Formula & Symmetry & System & Theory & Remark & γ$_{surf}$ [J/m2] \\
\hline
CaAg$_2$SnS$_4$ (100) & I$\bar{4}$2m & d$_{slab}$ = 15.3 Å & r2SCAN+D3(BJ)-ATM & doubtful: it includes the strain energy of another functional's geometry & 0.78 \\
Ti3Al7 & C2/m & (110) surface, 7.5 Å film & DFT-LDA & doubtful: it includes the strain energy of another functional's geometry & 1.97 \\
NaPoSe$_2$ (101) & I4$_1$/amd & d$_{slab}$ = 10.7 Å & r2SCAN+D3(BJ)+SOC & doubtful: it includes the strain energy of another functional's geometry & 0.40 \\
antifluorite dimagnesium carbide (111) & - & d$_{slab}$ = 12.5 Å & HSE12s & doubtful: it includes the strain energy of another functional's geometry & 0.99 \\